DFT results

| compound | symmetry | functional | volume [Å³ per atom] |
|---|---|---|---|
| Co2BiO6 | P-31m | DFT (r2SCAN) | 10 |
| Cd5Hg3Pd5S3 | Pmmm | r2SCAN+rVV10 | 19 |